Computed values

NaU₃O₈ in No. 148 by r2SCAN+U => energy of formation -3.32 eV per atom
FrRa₂SbBr₂ in No. 194 by r2SCAN+rVV10 => energy of formation -1.76 eV per atom